Computed values

We ran r2SCAN on polar orthorhombic (Pca21) ZrO2 with Be on 3.12% of the cation sites and compensating vacancies on 1.56% of the O sites ((001) film at 0% biaxial strain, one quasi-random Zr31BeO63 cell, uniform polarization reversal with oxygen crossing the cation planes, through Pbcm) (remark: the same calculation in r2SCAN+rVV10 missed its lab check; real films switch at far lower fields) and found that its intrinsic coercive field from the path's steepest slope (forward) is 22.8 MV/cm and its intrinsic coercive field from the path's steepest slope (backward) is 14.0 MV/cm.
We ran PBEsol on polar orthorhombic (Pca21) Hf0.5Zr0.5O2 with Al on 6.25% of the cation sites and Ta on 6.25% of the cation sites ((001) film at -2% biaxial strain, one quasi-random Hf14Zr14Al2Ta2O64 cell, uniform polarization reversal through the tetragonal structure) (remark: the same calculation in r2SCAN+rVV10 missed its lab check; the tetragonal structure is distorted; real films switch at far lower fields) and found that its intrinsic coercive field from the path's steepest slope (forward) is 14.9 MV/cm and its intrinsic coercive field from the path's steepest slope (backward) is 17.9 MV/cm.
When Mg/Hf co-substituted wurtzite Al0.67Sc0.33N with cation-site fractions of 4.17% Mg and 4.17% Hf (stress-free, single Al28Sc16Hf2Mg2N48 special quasirandom structure, collective polarization reversal through the hexagonal-BN-like intermediate) is calculated with LDA (remark: the same calculation in r2SCAN+rVV10 missed its lab check; probably an upper bound; real films switch at far lower fields), the intrinsic coercive field from the path's steepest slope (forward) is 5.0 MV/cm and the intrinsic coercive field from the path's steepest slope (backward) is 3.6 MV/cm.
When polar orthorhombic (Pca21) HfO2 with Sr on 6.25% of the cation sites and compensating vacancies on 3.12% of the O sites (film orientation (001), biaxial strain +2%, one Hf30Sr2O62 SQS, switching path: uniform, via Pbcm, oxygen through the cation planes) is calculated with r2SCAN (remark: the same calculation in r2SCAN+rVV10 missed its lab check; real films switch at far lower fields), the intrinsic coercive field from the path's steepest slope (forward) is 18.4 MV/cm and the intrinsic coercive field from the path's steepest slope (backward) is 18.4 MV/cm.
We ran r2SCAN on wurtzite GaN with In on 16.7% of the cation sites ((0001) film at +3% biaxial strain, one quasi-random Ga40In8N48 cell, uniform polarization reversal through the layered hexagonal structure) (remark: the same calculation in r2SCAN+rVV10 missed its lab check; real films switch at far lower fields) and found that its intrinsic coercive field from the path's steepest slope (forward) is 33.5 MV/cm and its intrinsic coercive field from the path's steepest slope (backward) is 33.4 MV/cm.
We ran r²SCAN+rVV10 on the polar Pca2₁ phase of Hf0.5Zr0.5O2 with 12.5 cat.% Ti ((111) epitaxial film, biaxial strain of 0%, alloy modelled by one Hf14Zr14Ti4O64 SQS, spatially uniform switching where the spacer layers turn polar and the polar layers turn into spacers) (remark: this method missed its lab check; another path to the same state is lower; real films switch at far lower fields) and found that its intrinsic coercive field from the path's steepest slope (forward) is 9.1 MV/cm and its intrinsic coercive field from the path's steepest slope (backward) is 9.9 MV/cm.
When Hf0.5Zr0.5O2 in the polar orthorhombic Pca2_1 phase (film orientation (011), biaxial strain -3%, one Hf16Zr16O64 SQS, switching path: uniform, via Pbcm, oxygen through the cation planes) is calculated with LDA (remark: the same calculation in r2SCAN+rVV10 missed its lab check; real films switch at far lower fields), the intrinsic coercive field from the path's steepest slope (forward) is 16.7 MV/cm and the intrinsic coercive field from the path's steepest slope (backward) is 18.4 MV/cm.
We ran r²SCAN+rVV10 on Ga- and V-codoped o-ZrO2 (Pca2₁), Ga at 3.12% and V at 3.12% of the cation sublattice (cell relaxed to zero stress, single Zr30GaVO64 SQS, all units switched together via the tetragonal structure) (remark: this method missed its lab check; real films switch at far lower fields) and found that its intrinsic coercive field from the path's steepest slope (forward) is 8.0 MV/cm and its intrinsic coercive field from the path's steepest slope (backward) is 6.6 MV/cm.
We ran r2SCAN on Ca/Hf co-substituted wurtzite AlN with cation-site fractions of 16.7% Ca and 16.7% Hf (uniform switching path through layered-hexagonal, (0001) film, ε_biax = +3%, one quasirandom Al32Ca8Hf8N48 cell) (remark: the same calculation in r2SCAN+rVV10 missed its lab check; real films switch at far lower fields) and found that its intrinsic coercive field from the path's steepest slope (forward) is 17.9 MV/cm and its intrinsic coercive field from the path's steepest slope (backward) is 17.6 MV/cm.
When polar orthorhombic (Pca21) HfO2 with La on 6.25% of the cation sites and compensating vacancies on 1.56% of the O sites (film orientation (001), biaxial strain -1%, one Hf30La2O63 SQS, switching path: uniform, via Pbcm, oxygen through the cation planes) is calculated with PBEsol (remark: the same calculation in r2SCAN+rVV10 missed its lab check; real films switch at far lower fields), the intrinsic coercive field from the path's steepest slope (forward) is 18.4 MV/cm and the intrinsic coercive field from the path's steepest slope (backward) is 17.6 MV/cm.
When Zn/Hf co-substituted wurtzite AlN with cation-site fractions of 8.33% Zn and 8.33% Hf (uniform switching path through layered-hexagonal, (0001) film, ε_biax = +2%, one quasirandom Al40Zn4Hf4N48 cell) is calculated with PBEsol (remark: the same calculation in r2SCAN+rVV10 missed its lab check; real films switch at far lower fields), the intrinsic coercive field from the path's steepest slope (forward) is 20.1 MV/cm and the intrinsic coercive field from the path's steepest slope (backward) is 20.2 MV/cm.
We ran LDA on polar orthorhombic (Pca21) Hf0.5Zr0.5O2 with Lu on 6.25% of the cation sites and compensating vacancies on 1.56% of the O sites (film orientation (111), biaxial strain -2%, one Hf15Zr15Lu2O63 SQS, switching path: uniform, via Pbcm, oxygen through the cation planes) (remark: the same calculation in r2SCAN+rVV10 missed its lab check; real films switch at far lower fields) and found that its intrinsic coercive field from the path's steepest slope (forward) is 17.6 MV/cm and its intrinsic coercive field from the path's steepest slope (backward) is 17.7 MV/cm.
We ran r2SCAN on polar orthorhombic (Pca21) HfO2 with uncompensated vacancies on 3.12% of the O sites ((111) film at +2% biaxial strain, Hf32O62 cell, uniform polarization reversal with the polar and spacer layers swapping roles) (remark: the same calculation in r2SCAN+rVV10 missed its lab check; another path to the same state is lower; real films switch at far lower fields) and found that its intrinsic coercive field from the path's steepest slope (forward) is 12.8 MV/cm and its intrinsic coercive field from the path's steepest slope (backward) is 10.2 MV/cm.
When polar orthorhombic (Pca21) HfO2 with Al on 6.25% of the cation sites and Ta on 6.25% of the cation sites ((001) film at -2% biaxial strain, one quasi-random Hf28Al2Ta2O64 cell, uniform polarization reversal with the polar and spacer layers swapping roles) is calculated with PBEsol (remark: the same calculation in r2SCAN+rVV10 missed its lab check; real films switch at far lower fields), the intrinsic coercive field from the path's steepest slope (forward) is 17.1 MV/cm and the intrinsic coercive field from the path's steepest slope (backward) is 15.9 MV/cm.
We ran LDA on wurtzite AlN with Mg on 8.33% of the cation sites and Ti on 8.33% of the cation sites ((0001) film at +3% biaxial strain, one quasi-random Al40Mg4Ti4N48 cell, uniform polarization reversal through the layered hexagonal structure) (remark: the same calculation in r2SCAN+rVV10 missed its lab check; real films switch at far lower fields) and found that its intrinsic coercive field from the path's steepest slope (forward) is 12.3 MV/cm and its intrinsic coercive field from the path's steepest slope (backward) is 11.4 MV/cm.
When Zn/Sn co-substituted wurtzite GaN with cation-site fractions of 25% Zn and 25% Sn (stress-free, single Ga24Zn12Sn12N48 special quasirandom structure, collective polarization reversal through the hexagonal-BN-like intermediate) is calculated with r²SCAN+rVV10 (remark: this method missed its lab check; real films switch at far lower fields), the intrinsic coercive field from the path's steepest slope (forward) is 29.4 MV/cm and the intrinsic coercive field from the path's steepest slope (backward) is 29.1 MV/cm.
When Ca/Zr co-substituted wurtzite AlN with cation-site fractions of 8.33% Ca and 8.33% Zr (uniform switching path through layered-hexagonal, (0001) film, ε_biax = +3%, one quasirandom Al40Ca4Zr4N48 cell) is calculated with r2SCAN (remark: the same calculation in r2SCAN+rVV10 missed its lab check; real films switch at far lower fields), the intrinsic coercive field from the path's steepest slope (forward) is 19.8 MV/cm and the intrinsic coercive field from the path's steepest slope (backward) is 19.4 MV/cm.
When polar orthorhombic (Pca21) HfO2 with Y on 6.25% of the cation sites and compensating vacancies on 1.56% of the O sites (film orientation (111), biaxial strain +1%, one Hf30Y2O63 SQS, switching path: uniform, via Pbcm, oxygen through the cation planes) is calculated with LDA (remark: the same calculation in r2SCAN+rVV10 missed its lab check; real films switch at far lower fields), the intrinsic coercive field from the path's steepest slope (forward) is 20.7 MV/cm and the intrinsic coercive field from the path's steepest slope (backward) is 19.7 MV/cm.
We ran r2SCAN on polar orthorhombic (Pca21) Hf0.5Zr0.5O2 with Ho on 6.25% of the cation sites and compensating vacancies on 1.56% of the O sites (stress-free, one quasi-random Hf15Zr15Ho2O63 cell, uniform polarization reversal with oxygen crossing the cation planes, through Pbcm) (remark: the same calculation in r2SCAN+rVV10 missed its lab check; real films switch at far lower fields) and found that its intrinsic coercive field from the path's steepest slope (forward) is 17.9 MV/cm and its intrinsic coercive field from the path's steepest slope (backward) is 16.9 MV/cm.
We ran r²SCAN+rVV10 on polar orthorhombic (Pca21) HfO2 with Sc on 12.5% of the cation sites and compensating vacancies on 3.12% of the O sites ((001) film at +2% biaxial strain, one quasi-random Hf28Sc4O62 cell, uniform polarization reversal through the tetragonal structure) (remark: this method missed its lab check; the tetragonal structure is distorted; real films switch at far lower fields) and found that its intrinsic coercive field from the path's steepest slope (forward) is 28.1 MV/cm and its intrinsic coercive field from the path's steepest slope (backward) is 10.8 MV/cm.
We ran LDA on Li/P co-substituted wurtzite AlN with cation-site fractions of 4.17% Li and 4.17% P (stress-free, single Al44Li2P2N48 special quasirandom structure, collective polarization reversal through the hexagonal-BN-like intermediate) (remark: the same calculation in r2SCAN+rVV10 missed its lab check; real films switch at far lower fields) and found that its intrinsic coercive field from the path's steepest slope (forward) is 26.9 MV/cm and its intrinsic coercive field from the path's steepest slope (backward) is 26.6 MV/cm.
We ran r2SCAN on polar orthorhombic (Pca21) HfO2 with Ba on 3.12% of the cation sites and Mo on 3.12% of the cation sites (stress-free, one quasi-random Hf30BaMoO64 cell, uniform polarization reversal with the polar and spacer layers swapping roles) (remark: the same calculation in r2SCAN+rVV10 missed its lab check; real films switch at far lower fields) and found that its intrinsic coercive field from the path's steepest slope (forward) is 22.9 MV/cm and its intrinsic coercive field from the path's steepest slope (backward) is 8.7 MV/cm.
We ran r2SCAN on the polar Pca2₁ phase of Hf0.5Zr0.5O2 with 6.25 cat.% Ce (film orientation (001), biaxial strain +3%, one Hf15Zr15Ce2O64 SQS, switching path: uniform, via Pbcm, oxygen through the cation planes) (remark: the same calculation in r2SCAN+rVV10 missed its lab check; real films switch at far lower fields) and found that its intrinsic coercive field from the path's steepest slope (forward) is 15.9 MV/cm and its intrinsic coercive field from the path's steepest slope (backward) is 15.8 MV/cm.
We ran r²SCAN+rVV10 on wz-GaN with a cation-site In concentration of 8.33% (uniform switching path through layered-hexagonal, (0001) film, ε_biax = -2%, one quasirandom Ga44In4N48 cell) (remark: this method missed its lab check; real films switch at far lower fields) and found that its intrinsic coercive field from the path's steepest slope (forward) is 53.9 MV/cm and its intrinsic coercive field from the path's steepest slope (backward) is 53.7 MV/cm.
When polar orthorhombic (Pca21) Hf0.5Zr0.5O2 with Gd on 12.5% of the cation sites and compensating vacancies on 3.12% of the O sites (film orientation (111), biaxial strain +2%, one Hf14Zr14Gd4O62 SQS, switching path: uniform, via Pbcm, oxygen through the cation planes) is calculated with r2SCAN (remark: the same calculation in r2SCAN+rVV10 missed its lab check; the polar phase is strongly distorted; real films switch at far lower fields), the intrinsic coercive field from the path's steepest slope (forward) is 21.4 MV/cm and the intrinsic coercive field from the path's steepest slope (backward) is 30.3 MV/cm.
We ran r2SCAN on wurtzite GaN with Ca on 8.33% of the cation sites and Hf on 8.33% of the cation sites ((0001) film at +2% biaxial strain, one quasi-random Ga40Ca4Hf4N48 cell, uniform polarization reversal through the layered hexagonal structure) (remark: the same calculation in r2SCAN+rVV10 missed its lab check; real films switch at far lower fields) and found that its intrinsic coercive field from the path's steepest slope (forward) is 28.7 MV/cm and its intrinsic coercive field from the path's steepest slope (backward) is 27.8 MV/cm.
We ran r²SCAN+rVV10 on Al- and W-codoped o-HfO2 (Pca2₁), Al at 12.5% and W at 6.25% of the cation sublattice (zero external stress, single Hf26Al4W2O64 SQS cell, concerted ferroelectric switching by O migration across the cation layers via Pbcm) (remark: this method missed its lab check; real films switch at far lower fields) and found that its intrinsic coercive field from the path's steepest slope (forward) is 17.4 MV/cm and its intrinsic coercive field from the path's steepest slope (backward) is 16.6 MV/cm.
When Ba- and Ta-codoped o-Hf0.5Zr0.5O2 (Pca2₁), Ba at 3.12% and Ta at 6.25% of the cation sublattice (zero external stress, single Zr15Hf14Ta2BaO64 SQS cell, concerted ferroelectric switching by O migration across the cation layers via Pbcm) is calculated with r2SCAN (remark: the same calculation in r2SCAN+rVV10 missed its lab check; real films switch at far lower fields), the intrinsic coercive field from the path's steepest slope (forward) is 16.1 MV/cm and the intrinsic coercive field from the path's steepest slope (backward) is 17.2 MV/cm.
When wz-ZnO with a cation-site Be concentration of 25% (uniform switching path through layered-hexagonal, (0001) film, ε_biax = 0%, one quasirandom Zn36Be12O48 cell) is calculated with r2SCAN (remark: the same calculation in r2SCAN+rVV10 missed its lab check; real films switch at far lower fields), the intrinsic coercive field from the path's steepest slope (forward) is 29.0 MV/cm and the intrinsic coercive field from the path's steepest slope (backward) is 30.5 MV/cm.
We ran PBEsol on polar orthorhombic (Pca21) ZrO2 with La on 6.25% of the cation sites and compensating vacancies on 1.56% of the O sites ((001) epitaxial film, biaxial strain of 0%, alloy modelled by one Zr30La2O63 SQS, spatially uniform switching where the spacer layers turn polar and the polar layers turn into spacers) (remark: the same calculation in r2SCAN+rVV10 missed its lab check; real films switch at far lower fields) and found that its intrinsic coercive field from the path's steepest slope (forward) is 7.5 MV/cm and its intrinsic coercive field from the path's steepest slope (backward) is 2.5 MV/cm.
We ran LDA on Sr/Zr co-substituted wurtzite AlN with cation-site fractions of 4.17% Sr and 4.17% Zr (stress-free, single Al44Sr2Zr2N48 special quasirandom structure, collective polarization reversal through the hexagonal-BN-like intermediate) (remark: the same calculation in r2SCAN+rVV10 missed its lab check; real films switch at far lower fields) and found that its intrinsic coercive field from the path's steepest slope (forward) is 25.7 MV/cm and its intrinsic coercive field from the path's steepest slope (backward) is 25.3 MV/cm.
We ran r2SCAN on w-Al0.75Sc0.25N with 6.25% Hf and 2.08% compensating vacancies on the cation sublattice (uniform switching path through layered-hexagonal, (0001) film, ε_biax = -1%, one quasirandom Al32Sc12Hf3N48 cell) (remark: the same calculation in r2SCAN+rVV10 missed its lab check; real films switch at far lower fields) and found that its intrinsic coercive field from the path's steepest slope (forward) is 24.4 MV/cm and its intrinsic coercive field from the path's steepest slope (backward) is 24.1 MV/cm.